First-principles data

With r2SCAN, we obtain for TiSrY2O6 [R32, no. 155] (remark: doubtful) a hole conductivity effective mass (directional harmonic mean) of 2.225 mₑ. With PBE+D4, we obtain for Cu7InO4 [C2/m, no. 12] a hole conductivity effective mass (directional harmonic mean) of 1.378 mₑ. Calculations on ZrSc2SrO6 [R32, no. 155] with PBEsol yield a hole conductivity effective mass (directional harmonic mean) of 0.836 mₑ. Calculations on Li2TaNbO6 [R3] (+3% uniaxial strain along [0001]) with PBE yield a hole conductivity effective mass (directional harmonic mean) of 1.753 mₑ, an elastic strain energy of 5.712 meV per atom and a longitudinal stress in uniaxial tension (+) or compression (−) of 5.869 GPa. Calculations on Mg4SeTe3 [P3m1] with PBEsol yield a hole conductivity effective mass (directional harmonic mean) of 0.498 mₑ. Calculations on Pb3ZrTi2O9 [Pmm2] (+2% biaxial strain in the (001) plane, other dimensions held) with PBE (remark: doubtful) yield a hole conductivity effective mass (directional harmonic mean) of 0.651 mₑ. With RPBE, we obtain for In2CaP2 [P63/mmc, no. 194] a hole conductivity effective mass (directional harmonic mean) of 0.106 mₑ. With PBEsol, we obtain for Al3GaO6 [R3, no. 146] ((11-20)-plane biaxial strain: +1.5%) (remark: doubtful) a hole conductivity effective mass (directional harmonic mean) of 1.681 mₑ. Calculations on Zr2SrBaO6 [Cmmm, no. 65] with r2SCAN (remark: doubtful) yield a hole conductivity effective mass (directional harmonic mean) of 1.267 mₑ. Calculations on AlScO3 [R3c, no. 161] with r2SCAN yield a hole conductivity effective mass (directional harmonic mean) of 1.115 mₑ, a modulus of rigidity (Hill average) of 109.9 GPa, an isotropic Young's modulus in the Voigt–Reuss–Hill (VRH) scheme of 277.7 GPa, an elastic stiffness coefficient c11 of 402.8 GPa and an elastic stiffness coefficient c12 of 181.5 GPa. In the lab, AlScO3 (perovskite, Pnma) shows a shear modulus of 140 GPa (isotropic aggregate). With PBEsol, we obtain for SnSi2C3 [P3m1, no. 156] a hole conductivity effective mass (directional harmonic mean) of 0.488 mₑ, a modulus of rigidity (Hill average) of 133.7 GPa, an isotropic Young's modulus in the Voigt–Reuss–Hill (VRH) scheme of 323.1 GPa, an elastic stiffness coefficient c11 of 383.1 GPa and an elastic stiffness coefficient c12 of 91.96 GPa. With PBEsol, we obtain for KNaGeF6 [F-43m] (remark: doubtful) a hole conductivity effective mass (directional harmonic mean) of 4.517 mₑ. With WC, we obtain for cubic perovskite ZrSrO3 ((111)-plane biaxial strain: +1%) a hole conductivity effective mass (directional harmonic mean) of 1.248 mₑ, an elastic strain energy of 2.510 meV per atom and an average in-plane stress (σxx + σyy)/2 (tensile > 0) of 2.783 GPa. With r²SCAN+rVV10, we obtain for Sc2InAlGaN5 [Cm] a hole conductivity effective mass (directional harmonic mean) of 0.532 mₑ. Calculations on Ge3SiO8 [R-3] (-0.8% uniaxial strain along [1-100]) with PBEsol yield a hole conductivity effective mass (directional harmonic mean) of 0.887 mₑ, an elastic strain energy of 0.715 meV per atom and a longitudinal stress in uniaxial tension (+) or compression (−) of -3.643 GPa. With LDA, we obtain for Cd4PbS4Se [I-4m2, no. 119] ((100)-plane biaxial strain: -3%) (remark: doubtful) a hole conductivity effective mass (directional harmonic mean) of 1.559 mₑ. Calculations on Ga3InAl2As6 [P31m, no. 157] ((0001)-plane biaxial strain: -0.8%) with PBE+D3(BJ) yield a hole conductivity effective mass (directional harmonic mean) of 0.136 mₑ. With PBEsol, we obtain for double perovskite WZnBa2O6 (+2.4% strain applied along the [110] axis) (remark: doubtful) a hole conductivity effective mass (directional harmonic mean) of 0.770 mₑ. With PBE, we obtain for Pb2HfBa3O9 [Amm2, no. 38] (remark: doubtful) a hole conductivity effective mass (directional harmonic mean) of 1.238 mₑ. With LDA, we obtain for Sr2HfZrO6 [I4/m] (-1.5% biaxial strain in the (001) plane, other dimensions held) (remark: doubtful) a hole conductivity effective mass (directional harmonic mean) of 2.496 mₑ. With PBE, we obtain for GaInCu2S4 [I-4, no. 82] (-1.5% (001) biaxial strain, out-of-plane dimension fixed) a hole conductivity effective mass (directional harmonic mean) of 0.247 mₑ, an elastic strain energy of 4.734 meV per atom and an average in-plane stress (σxx + σyy)/2 (tensile > 0) of -2.396 GPa. Calculations on NiRb2F6 [Fm-3m, no. 225] ((001)-plane biaxial strain: +3%) with PBEsol (remark: doubtful) yield a hole conductivity effective mass (directional harmonic mean) of 9.181 mₑ. Calculations on Ba3ZrTi2O9 [Pmm2] (+2% uniaxial strain along [001], other dimensions held) with PBEsol (remark: doubtful) yield a hole conductivity effective mass (directional harmonic mean) of 1.338 mₑ. With LDA (VWN), we obtain for ZnO [F-43m] (-1.5% biaxial strain in the (111) plane) a hole conductivity effective mass (directional harmonic mean) of 0.389 mₑ. Measurements on unstrained ZnO (wurtzite, P63mc) find a hole mass of 0.59 m_e (single value).